{"formula": "magnesium zinc telluride MgZn4Te5", "sg": "I-4", "xc": "HSEsol, of the electrons alone, at long wavelengths", "n_max − n_min": 0.001, "real part of the refractive index": 2.626}
{"formula": "KAgTa2N4", "sg": "P-3m1", "xc": "HSE06, of the electrons alone, at long wavelengths", "n_max − n_min": 0.687, "real part of the refractive index": 2.824}
{"formula": "Cs7Li4TlTa4O16", "sg": "Pm", "xc": "r²SCANh, of the electrons alone, at long wavelengths", "n_max − n_min": 0.022, "real part of the refractive index": 1.698}
{"formula": "Sc2S3", "sg": "Cmc21", "xc": "HSEsol, of the electrons alone, at long wavelengths", "n_max − n_min": 0.110, "real part of the refractive index": 2.572}
{"formula": "Ba3SrSc2Ta2O12", "sg": "P21/m", "xc": "r²SCAN, of the electrons alone, at long wavelengths", "n_max − n_min": 0.002, "real part of the refractive index": 2.118}
{"formula": "NdTaO4", "sg": "Cmc21", "xc": "r²SCANh, of the electrons alone, at long wavelengths", "n_max − n_min": 0.051, "real part of the refractive index": 2.098}
{"formula": "Al7CuLiO14H5", "sg": "R3m", "xc": "r²SCAN, of the electrons alone, at long wavelengths", "n_max − n_min": 0.028, "real part of the refractive index": 1.811}
{"formula": "barium zinc oxide Ba3Zn7O10", "sg": "Pnnm", "xc": "r²SCAN, of the electrons alone, at long wavelengths", "n_max − n_min": 0.027, "real part of the refractive index": 2.057}
{"formula": "TaTiBaKO6", "sg": "R3m", "xc": "r²SCAN, of the electrons alone, at long wavelengths", "n_max − n_min": 0.058, "real part of the refractive index": 2.263}
{"formula": "B3O2F5", "sg": "P21/c", "xc": "r²SCAN, of the electrons alone, at long wavelengths", "n_max − n_min": 0.050, "real part of the refractive index": 1.364}